Calculated properties

r2SCAN meta-GGA predicts that Cu6TaNbSe8 in P-4m2 (temperature: 300) has a lattice contribution to the c-axis thermal conductivity at 300 K from Boltzmann transport theory at the r2SCAN level of 4.99 W/(m K).

r2SCAN meta-GGA predicts that ordered Hf₀.₃₇₅Zr₀.₆₂₅N in R3̄m, #166 has a degree of cancellation of the positive thermal expansivity contribution by negative-γ phonon modes at T = 300 K (r2SCAN meta-GGA) of 0.00 %, a fully quasi-harmonic mean linear thermal expansivity at T = 300 K computed with r2SCAN of 7.0 ×10⁻⁶ K⁻¹ and a mean (∂P/∂T)_V (300–1000 K, r2SCAN) of 6.26 MPa/K.

an index that was given by hand predicts that Be₂MgAs₂ in P3̄m1, #164 (gap: HSE06, wavelength: 365, pitch: 164, height: 292) (remark: with an index that was given by hand) has a flat-lens zone efficiency at λ = 365 nm of 19.9 %, a film n at 365 nm of 4.30 and an extinction coefficient κ of the film at a wavelength of 365 nm of 0.32.

r2SCAN meta-GGA gives pyroxene-type GaBiO₃ a theoretical direct band gap of 2.45 eV.

r2SCAN meta-GGA predicts that the (011) surface plane of SbP₂O₇ in P2₁/c, #14 has a surface energy per unit area of 0.8 J/m2.

HSE06 hybrid DFT gives Sn₂Li₂Se₃ in C2/c, #15 (temperature: 300) a BTE-predicted c-direction phonon thermal conductivity κ_ph at 300 K in HSE06 of 0.92 W/(m K).

HSE06 hybrid DFT gives CuLaSrS₃ in Pnma, #62 an enthalpy of formation of -1.9 eV per atom.

r2SCAN+rVV10 gives ZnInAsTe in I212121 a G of 26 GPa and a modulus of elasticity of 67 GPa.